DFT results

According to PBEsol, a Sb-on-B substitution in cubic BP (net charge: +1, unpaired electrons: 1) (remark: from a small supercell, whose images affect the defect strongly) has a distance from Sb to P (the 4 nearest P) of 2.37 Å and a stretching force constant between Sb and P (the 4 nearest P) of 13.8 eV/Å².

At the PBEsol level, a Sb-on-Ga substitution in zinc blende GaP (F-43m) (defect charge of +2) shows a distance from Sb to P (the 4 nearest P) of 2.51 Å and a stretching force constant between Sb and P (the 4 nearest P) of 7.0 eV/Å².

According to r2SCAN, a Sb-on-In substitution in cubic InP (F-43m) (defect charge of +2) has a distance from Sb to P (the 4 nearest P) of 2.53 Å and a stretching force constant between Sb and P (the 4 nearest P) of 5.7 eV/Å².